When fcc Al symmetric tilt Σ5 (310)/[001] GB with Ti solute (solute coverage of one atom per 1.01 nm²) is calculated with GGA-PBEsol (remark: the same calculation in r2SCAN missed its lab check; may depend on the cell's size), the segregation energy from a substitutional site in bulk Al (negative if bound) (most stable site) is -0.08 eV.